Simulation summary

Within r²SCAN with semicore states, an O atom (bonded to 1 In and 2 Ga at 1.81 to 2.07 Å) in InGaZnO4 in the amorphous state (quenched, defect-free, sample ID 6) (remark: such values missed their lab check; a learned potential made the glass) is found to have a ¹⁷O quadrupolar coupling constant C_Q of 5.50 MHz.